Computed values

LiCd2GaSeS3 (space group Cm) by hybrid DFT (HSE06) (remark: doubtful: it includes the strain energy of another functional's geometry) -> enthalpy of mixing ΔH_mix from the I-42m end members LiCd2GaS4 and LiCd2GaSe4 3.522 meV atom⁻¹